{"compound": "intermetallic Ta3Sc2Zn", "space_group": "P4/mmm, #123", "method": "LDA", "volume [Å³ per atom]": 17.6}
{"compound": "InGaS2 (indium gallium sulfide)", "space_group": "P3m1, #156", "method": "LDA", "volume [Å³ per atom]": 22.6}
{"compound": "Al2B3N4Sb", "space_group": "Imm2, #44", "method": "PET-OMAD-S (machine-learned potential)", "volume [Å³ per atom]": 10.5}
{"compound": "Al2PSb", "space_group": "R3m, #160", "system": "-1.5% isotropic strain within the (10-10) plane", "method": "MS1", "volume [Å³ per atom]": 24.5}